crystal & system & theory & remark & C_Q(¹⁷O) [MHz] \\
\hline
amorphous InGaZnO4 (cooled at 270 K/ps) & O atom (bonded to 2 Ga and 1 Zn; 3.79 Å from the defect) at interstitial H (charge -1; as H on metal; nearest metals Zn at 1.7 Å, In at 1.8 Å, Ga at 3.0 Å, Zn at 3.0 Å and Ga at 3.5 Å) & HSE06 on r2SCAN geometries & such values missed their lab check; a learned potential made the glass; usually not the lowest form at this charge & -2.72 \\